Calculated properties

Q: What does HSE06 on r2SCAN+rVV10 geometries give for wurtzite AlN with Mg on 8.33% of the cation sites and Zr on 8.33% of the cation sites ((0001) film at -3% biaxial strain, one quasi-random Al40Mg4Zr4N48 cell) (remark: this method missed its lab check)?
A: The computed band-gap energy (counting any defect levels) is 3.77 eV.

Task: estimate the RPBE + a Boltzmann size-effect model result for L12 Ir3Ti in Pm-3m, no. 221 (single-crystalline, specularity parameter p = 0, average over crystal orientations) (remark: not checked against measurements; its bulk resistivity comes from a calculation that missed its lab check).
Answer: ρ(295 K) of a square wire, w = h = 5 nm 29.7 μΩ cm, ρ(295 K) of a square wire, w = h = 10 nm 21.5 μΩ cm, ρ(295 K) of a square wire, w = h = 20 nm 17.4 μΩ cm and ρ(295 K) of a square wire, w = h = 50 nm 15.0 μΩ cm

Q: What does rev-vdW-DF2//r2SCAN+rVV10 give for the reaction RuCp2 → Ru(C5H5)* + C5H5* (RuCp2 = bis(cyclopentadienyl)ruthenium) on W(110) (clean surface) (surface cell area 1.13 nm²) (remark: r2SCAN+rVV10 missed its lab check on barriers; a higher saddle may lie on the way; crowded by its periodic images)?
A: The saddle-point energy relative to the isolated reactants is -3.12 eV and the largest barrier from a minimum on the path itself is 0.54 eV.

Q: What does r2SCAN-D4//PBE0-D3(BJ) give for the gas-phase reaction Rh(Me-amd)(CO)2 + H2 → RhH(CO)2 + HMe-amd (Me-amd: N,N'-dimethylacetamidinato) (remark: not checked against measurements)?
A: The ΔH_298K for the reaction is 136.7 kJ mol⁻¹.

Task: estimate the r2SCAN+rVV10 result for a Pca2_1 HfO2 (111) slab in vacuum (3 cation layers) (polar axis along c, 4 H2O adsorbed on each surface per 45 Å² cell) (remark: not checked against measurements).
Answer: polar displacement at the film center normalized to the bulk value (along the bulk polar direction) 72 %, absolute in-plane polar displacement of the cations with respect to the anions at mid-film 0.207 Å and mid-slab polar offset of cations from anions in the direction of the positive surface 0.068 Å

Task: estimate the ωB97M-V//PBE0-D3(BJ) result for the gas-phase reaction SeH(NHtBu) → SeH + NHtBu (remark: not checked against measurements).
Answer: bond dissociation enthalpy at 298 K 218.6 kJ mol⁻¹, Gibbs free energy change of the reaction at 298 K and 1 bar 171 kJ mol⁻¹, Gibbs free energy change of the reaction at 500 K and 1 bar 138 kJ mol⁻¹ and Gibbs free energy change of the reaction at 700 K and 1 bar 105 kJ mol⁻¹

Task: estimate the r2SCAN with HSE06 band edges result for aluminum-site carbon (CAl) in Al3YN4 in Cm, no. 8 (alloy with ordered site occupancy, 2a crystallographic site with 4 adjacent nitrogen atoms, 1.96 Å away on average) (remark: a further charge may be stable; this method missed its lab check).
Answer: maximum stable charge state 1 e and minimum stable charge state -1 e

Task: estimate the DFT (LDA) result for polar orthorhombic (Pca21) HfO2 with Ba on 3.12% of the cation sites and compensating vacancies on 1.56% of the O sites ((001) film at 0% biaxial strain, one quasi-random Hf31BaO63 cell, uniform polarization reversal through the tetragonal structure) (remark: the same calculation in r2SCAN+rVV10 missed its lab check; the tetragonal structure is distorted; real films switch at far lower fields).
Answer: E_c,int from the path's maximum slope, forward direction 16.1 MV/cm and theoretical intrinsic coercivity from the steepest slope of the polarization-reversal path, backward 8.2 MV/cm

Q: What does r2SCAN+rVV10 give for lone chromium adatom on suspended monolayer 1H-WS2 with one oxygen dopant replacing an S atom of the upper face (where the adatom comes to rest after approaching the upper face)?
A: The atoms-in-molecules (AIM) charge on Cr is 0.65 e, the μ_Cr (Hirshfeld) is 4.85 μB, the total spin moment M_tot is 6 μB, the distance of closest approach between Cr and O atoms is 2.18 Å, the distance of closest approach between Cr and S atoms is 2.54 Å and the distance of closest approach between Cr and W atoms is 3.03 Å.

Q: What does DFT (r2SCAN) give for interstitial hydrogen (H_i) in cubic BN?
A: The no. of unpaired electrons for defect charge +1 is 0.0, the no. of unpaired electrons for defect charge 0 is 1, the no. of unpaired electrons for defect charge -1 is 0.0 and the m_loc(H), q = 0, PAW-sphere projection is 0.06 μB.

Task: estimate the r2SCAN+rVV10 result for substitutional Y on the Hf site with a paired O vacancy at the 180° domain boundary on the (110) plane in polar Pca2₁ HfO2 (with the tetragonal pattern reversed and the polar layers in register, charge +1, defect at (0, 0, 0) and (0.25, -0.25, 0.25) of the non-polar parent's cell, 3-fold O site, one defect per 73 Å² of wall, wall moving with oxygen crossing the cation plane) (remark: not checked against measurements; depends on the cell's width).
Answer: intrinsic domain-wall motion barrier (no defect) for the same wall area 0.264 eV

Task: estimate the PBEsol on HSE06 geometries result for silicon-site iron (FeSi) in beta-Si3N4 (charge state -1, total spin 5/2, point group approx. Cs).
Answer: net spin magnetization summed over all Fe sites 3.78 electrons, net spin magnetization summed over all N sites 1.03 electrons and net spin magnetization summed over all Si sites 0.19 electrons

Task: estimate the ωB97M-V//ωB97X-D3(BJ) result for the gas-phase dissociation HfCl4(NCMe)⁻ → HfCl3(NCMe)⁻ + Cl (NCMe: acetonitrile) (remark: not checked against measurements).
Answer: dissociation energy at 0 K 4.30 eV

Task: estimate the HSE06 ΔSCF on r2SCAN geometries result for substitutional tin adjacent to substitutional carbon (SnGe–CGe) in Ge (at the measured lattice, charge 0, atom: Ge with 1 C at 2.08 Å and 3 Ge at 2.48 to 2.50 Å, 2.1 Å from the defect) (remark: such values missed their lab check; one k-point can split like atoms by about 0.3 eV).
Answer: Ge 2p core-level shift (CLS) referenced to the ideal bulk crystal 0.36 eV

Task: estimate the r2SCAN+rVV10//rev-vdW-DF2 result for Co(CO)2(NO) on Co(0001) (remark: the same calculation in rev-vdW-DF2 missed its lab check; some starts fell apart, so it may be short-lived).
Answer: formation energy relative to Co(s), CH4(g), H2O(g), NH3(g) and H2(g) 5.84 eV

Task: estimate the DFT (PBEsol) result for the band of the symmetric Mo-O stretch of O bonded to Mo and Zr (mixed with the skeletal bend at Zr bonded to seven O; one mode per cell) at the reacting site after the step O-H* + MoO2Cl2 → O-MoO2Cl* + HCl on hydroxylated m-ZrO2(-111) with 4.5 bridging OH/nm² (1.3 nm² surface cell) (remark: not checked against measurements; the product may have lower forms; rough, from few k-points).
Answer: integrated IR absorption intensity per cell, summed over both in-plane polarisations 180 km/mol

Q: What does CCSD(T)//PBE0-D3(BJ) give for the gas-phase reaction CF3I → CF3 + I?
A: The bond dissociation enthalpy at 298 K is 220.4 kJ mol⁻¹.

Q: What does ωB97M-V without VV10//ωB97X-D3(BJ) give for gaseous SiH3(OtBu) (name: (tert-butoxy)silane)?
A: The molecular dipole moment is 1.50 D.

Task: estimate the LAK + defect scattering theory result for interstitial Pt in PtAl2 in Fm-3m (remark: not checked against measurements; spin-orbit coupling would change it).
Answer: dilute-limit defect resistivity per at.% 4.44 μΩ cm per at.%

Q: What does DFT (r2SCAN) give for O vacancy in the vicinity of the a-In3GaZn2O8/a-Al2O3 interface (6.8 Å from interface 1 in a-In3GaZn2O8, coordinated by 1 Ga, 1 In and 2 Zn) (remark: one site in one model; one charge is only metastable; the glass itself may hold the carrier; includes a wider rearrangement of the stack; not converged with the cell's size; the same calculation in HSE06 missed its lab check)?
A: The thermodynamic transition level ε(+1/0) relative to the valence band maximum of amorphous In3GaZn2O8 is 1.35 eV.

Task: estimate the RPA@PBEsol//r2SCAN+rVV10 result for NH2 on clean Pd(111) (non-dissociative adsorption, θ = 0.95 nm⁻²).
Answer: adsorption energy (negative if bound) -2.32 eV

Q: What does r2SCAN-D4//ωB97X-D3(BJ) give for the gas-phase dissociative electron attachment e⁻ + Cr(PF3)3 → Cr(PF3)2⁻ + PF3 (remark: not checked against measurements; a ground state's spin is unsure)?
A: The thermodynamic threshold energy at 0 K is -0.32 eV.

Q: What does harmonic transition-state theory on rev-vdW-DF2 give for the dissociation of adsorbed Al(N(CH3)2)Cl into adsorbed AlCl and N(CH3)2 on Al-terminated Al3Ti(110) (remark: this method missed its lab check on barriers)?
A: The log10 k_fwd (s⁻¹) at 200 °C is 3.3, the log10 k_fwd (s⁻¹) at 300 °C is 5.1, the log10 k_fwd (s⁻¹) at 400 °C is 6.4 and the log10 k_b (s⁻¹ per site, unit coverages) at 300 °C is 8.5.

Q: What does r2SCAN+rVV10 give for one He atom in non-crystalline Si4O5N2 (saddle-point configuration at one model cell's migration bottleneck, inside a ring containing 7 Si, 3 N and 4 O, centre 2.21 Å from the nearest atom of the guest-free glass, minimum guest–host distance 2.33 Å (He–O)) (remark: a learned potential made the glass)?
A: The maximum guest harmonic frequency in the frozen-host approximation is 460 cm-1 and the 2nd highest guest harmonic frequency in the frozen-host approximation is 220 cm-1.